Calculations on pyrite-type rhodium diselenide with r2SCAN+D3 yield a theoretical density of 7.95 g cm⁻³, a decomposition energy ΔE_d (compound minus competing phases) of 48 meV/atom and a density of states at the Fermi level of 0.75 per eV per atom. Experiment gives it a density of 8.03 g/cm³ (pyrite, powder, experimental density). With r2SCAN, we obtain for Y3ScO6 (R3, no. 146) a shear elastic modulus of 70 GPa and an E-modulus of 183 GPa. Calculations on In17TaSb6S36 (Pm, no. 6) with HSEsol yield a net magnetic moment μ of 0.00 μ_B/atom. Calculations on a (001) slab of Hf2ZrTi2Os5Ir5Al5 (P4mm, no. 99) with r2SCAN yield a surface formation energy of 2.51 J/m².